ordered Cd0.25Zn0.75O in #4, neutral O monovacancy (V_O) (site 3 of 4), relative to the pure elements, supercell of 32 atoms | r²SCAN+rVV10 | defect formation energy 3.12 eV
Ni2Si in Pmmn, neutral Ni vacancy (12-fold site), 36-atom cell, Si-rich | PBEsol | defect formation energy 0.26 eV
ordered In0.5Ga0.5BP2 in #38, neutral P antisite on the Ga site (P_Ga), relative to the pure elements, supercell of 32 atoms | r2SCAN | defect formation energy 2.58 eV
ZrNiSi in #62, neutral Si monovacancy (V_Si), relative to the pure elements, supercell of 24 atoms | r²SCAN+SOC | defect formation energy 3.71 eV
ordered Sn1.5GeSi0.5N4 in #160, neutral N monovacancy (V_N) (site 4 of 4), relative to the pure elements, supercell of 56 atoms | GAM (remark: doubtful: it includes the strain energy of another functional's geometry) | defect formation energy 0.80 eV
La3Zn2Sn2 in #71, neutral Sn self-interstitial (Sn_i), relative to the pure elements, supercell of 35 atoms | r2SCAN (remark: doubtful: a label or description may not fit the structure that was computed) | defect formation energy 0.05 eV
LiTl2GaF6 in #164, neutral Tl monovacancy (V_Tl), relative to the pure elements, supercell of 30 atoms | HSE06 | defect formation energy 3.37 eV
FePt4Ni4 in #139, neutral Pt monovacancy (V_Pt), relative to the pure elements, supercell of 27 atoms | r2SCAN | defect formation energy 2.00 eV
AgSbSe3 in C2/m, neutral Se-on-Ag antisite, 30-atom cell, from the pure elements | r2SCAN | defect formation energy 0.85 eV
YScPt4Al2 in #187, neutral Pt monovacancy (V_Pt) (next to 3 Al, 4 Pt, 3 Sc and 1 Y), relative to the pure elements, supercell of 32 atoms | r²SCAN+SOC (remark: doubtful: it includes the strain energy of another functional's geometry) | defect formation energy 2.39 eV
SrAg2Zn in #166, neutral interstitial C atom (C_i), relative to the pure elements, supercell of 32 atoms | r2SCAN (remark: doubtful) | defect formation energy 2.69 eV
Zr4N5 in #12, neutral Zr monovacancy (V_Zr) (site 1 of 2), in the nitrogen-rich limit, using a cell of 27 atoms | HSE06 (remark: doubtful: it includes the strain energy of another functional's geometry) | defect formation energy 3.23 eV
VPd4Ni3Ge4 in #38, neutral vanadium self-interstitial, relative to the pure elements, supercell of 36 atoms | PBEsol | defect formation energy 1.81 eV
In2GaAl3As6 in #157, neutral Al antisite on the As site (Al_As) (next to 1 Al, 1 Ga and 2 In), relative to the pure elements, supercell of 36 atoms | r2SCAN (remark: doubtful) | defect formation energy 2.95 eV
cubic perovskite barium metastannate, neutral Ba self-interstitial (Ba_i), relative to the pure elements, supercell of 40 atoms | r2SCAN (remark: doubtful) | defect formation energy 10.20 eV
ordered Hf0.5Ti0.5SSe in #10, neutral Se antisite on the S site (Se_S), relative to the pure elements, supercell of 24 atoms | PET-OMAD-S (machine-learned potential) (remark: doubtful: it includes the strain energy of another functional's geometry) | defect formation energy 0.31 eV
In3Al3P5Sb in #8, neutral P monovacancy (V_P) (site 1 of 5), relative to the pure elements, supercell of 36 atoms | PBEsol | defect formation energy 3.66 eV
GdCo2Si2 in #139, neutral Co antisite on the Gd site (Co_Gd), relative to the pure elements, supercell of 40 atoms | r2SCAN | defect formation energy 4.19 eV
InAl2As3 in P1, neutral As vacancy (site 4 of 6), 24-atom cell, from the pure elements | r2SCAN | defect formation energy 2.97 eV
Li3HTeO4 in #11, neutral Te monovacancy (V_Te), relative to the pure elements, supercell of 36 atoms | LDA (remark: doubtful: it includes the strain energy of another functional's geometry) | defect formation energy 8.75 eV
BaSn4Sb2 in #166, neutral Sn monovacancy (V_Sn) (4-fold site), relative to the pure elements, supercell of 28 atoms | PBEsol (remark: doubtful) | defect formation energy -0.03 eV
KBaTa2O6 in #225, neutral Ta monovacancy (V_Ta), relative to the pure elements, supercell of 30 atoms | MACE-MPA-0 (machine-learned potential) | defect formation energy 7.70 eV
Hf2ZnC in #11, neutral Hf self-interstitial (Hf_i), relative to the pure elements, supercell of 32 atoms | BEEF-vdW (remark: doubtful: it includes the strain energy of another functional's geometry) | defect formation energy 2.81 eV
Pt3AuZn2 in P4/mmm, neutral Pt vacancy (next to 4 Pt and 8 Zn), 24-atom cell, from the pure elements | optPBE-vdW (remark: doubtful: it includes the strain energy of another functional's geometry) | defect formation energy 0.79 eV